Q: What does r²SCAN give for melt-quenched amorphous silicon-tellurium-selenium (11 at.% Si, 8 at.% Te and 81 at.% Se) (remark: a learned potential made the glass)?
A: The ε(0) is 8.714.

Q: What does r²SCAN give for melt-quenched amorphous antimony-selenium (51 at.% Sb and 49 at.% Se) (remark: a learned potential made the glass)?
A: The ε(0) is 35.110.